Calculated properties

With HSE06 hybrid DFT, we obtain for a vacancy–Be defect pair (V$_\text{As}$–Be$_\text{Ga}$) in zinc-blende GaAs (#216) (charge -1, spin 1/2, about Cs symmetry, nucleus: As with 4 Ga at 2.44 to 2.49 Å, 2.49 Å from the atom with the most spin, mean of 2 alike) (remark: this charge is never the stable one) a C$_{Q}$(⁷⁵As) of 25.8 MHz, a quadrupolar asymmetry parameter η$_{Q}$ of 0.45, a N↑ − N↓ in the atom's Voronoi cell of 0.059 electrons, a s contribution to the site's PAW-sphere spin magnetisation of 0.006 electrons, a p-orbital spin population in the atom's PAW sphere of 0.023 electrons and a d contribution to the site's PAW-sphere spin magnetisation of 0.002 electrons.